We ran r2SCAN meta-GGA on orthorhombic Mg1 Pd2 [Pnma, orthorhombic] and found that its mass density is 8.60 g/cc, its energy above the convex hull of competing phases is -13 meV atom⁻¹, its E_coh is 3.89 eV atom⁻¹ and its electronic DOS g(E_F) is 0.20 per eV per atom. When Na15TlPt8H16F64 [C2] is calculated with r2SCAN meta-GGA, the mass density is 4.55 g/cc, the energy above the convex hull of competing phases is 6 meV atom⁻¹ and the E_coh is 3.60 eV atom⁻¹. When tetragonal Cd1 Pd3 Zr2 [P4mm, tetragonal] is calculated with r2SCAN meta-GGA, the mass density is 9.41 g/cc, the energy above the convex hull of competing phases is 4 meV atom⁻¹, the E_coh is 4.78 eV atom⁻¹ and the electronic DOS g(E_F) is 0.48 per eV per atom. When orthorhombic Cs2 Se2 [Pbam, orthorhombic] is calculated with r2SCAN+rVV10, the mass density is 4.75 g/cc, the energy above the convex hull of competing phases is -47 meV atom⁻¹ and the E_coh is 2.92 eV atom⁻¹. We ran r2SCAN meta-GGA on Tb2Ni2Cd [Cmmm] and found that its mass density is 9.01 g/cc, its energy above the convex hull of competing phases is -26 meV atom⁻¹ and its electronic DOS g(E_F) is 0.64 per eV per atom. We ran r2SCAN+rVV10 on face-centered cubic Th (spin-unpolarized) and found that its mass density is 12.30 g/cc, its E_coh is 6.36 eV atom⁻¹ and its electronic DOS g(E_F) is 1.123 per eV per atom. In experiments on Th (Fm-3m), the cohesive energy is 5.97 eV per atom (heat of sublimation). In experiments on Th (α, Fm-3m), the density is 11.66 g/cm³. We ran DFT (PBEsol) on orthorhombic P1 V1 Zr1 [Pnma, orthorhombic] and found that its mass density is 6.44 g/cc, its energy above the convex hull of competing phases is -130 meV atom⁻¹ and its electronic DOS g(E_F) is 0.51 per eV per atom. When monoclinic Cs3 H1 Se2 [P2_1/c, monoclinic] is calculated with r2SCAN+rVV10, the mass density is 3.97 g/cc, the energy above the convex hull of competing phases is 48 meV atom⁻¹ and the E_coh is 2.74 eV atom⁻¹.